Computed values

| formula | space group | case | theory | result |
|---|---|---|---|---|
| NbMnP | #62 | (010) surface plane, 7.1 Å film | LDA | electronic density of states near the Fermi level (within about 0.2 eV) 0.947 states/eV per atom; electron spin polarization in an energy window around E_F -19.45 %; largest single-site spin moment (m_max) 2.608 μ_B |
| ZrNbZn2 | Amm2 | - | r2SCAN | electronic density of states near the Fermi level (within about 0.2 eV) 0.973 states/eV per atom; mean Fermi velocity ⟨v_F⟩ 3.038 10⁵ m/s |
| Ta₂Si | #140 | - | PW91 | electronic density of states near the Fermi level (within about 0.2 eV) 0.559 states/eV per atom |
| CoAl | #12 | (010) surface plane, 7.7 Å film | PBE | electronic density of states near the Fermi level (within about 0.2 eV) 0.950 states/eV per atom; electron spin polarization in an energy window around E_F -40.39 %; largest single-site spin moment (m_max) 1.256 μ_B |